Simulation summary

When TiN(111), with a full layer of O in the places of the next N, after adsorbing 9.7 Cl per nm² (0.93 nm² cell) is calculated with r2SCAN+rVV10 (remark: a rebuilt layer, which a real surface needn't reach; from a provisional projection), the mean ICOHP of the intact back bonds to N, O before the modification (surface Ti bonded to 1 Cl of the added atoms) is -3.48 eV and the mean ICOHP of the intact back bonds to N, O after the modification (surface Ti bonded to 1 Cl of the added atoms) is -4.00 eV.

When the HfO$_{2}$ (001) facet (monoclinic, aminated, bridging NH$_{2}$ density 3.8 nm⁻², bridging OH density 3.8 nm⁻²) after an areal HCl uptake of 1.9 nm⁻² (1.05 nm² surface cell) is calculated with r2SCAN+rVV10 (remark: a rebuilt layer, which a real surface needn't reach; from a provisional projection; the starting surface has a lower form), the mean ICOHP of the intact back bonds to N, O before the modification (surface Hf bonded to 1 Cl of the added atoms) is -4.70 eV and the mean ICOHP of the intact back bonds to N, O after the modification (surface Hf bonded to 1 Cl of the added atoms) is -4.55 eV.